compound, space group, theory, enthalpy of formation [eV per atom]
In2KClBr2, I4/mmm, PET-MAD-S 1.6 (machine-learned potential), -1.27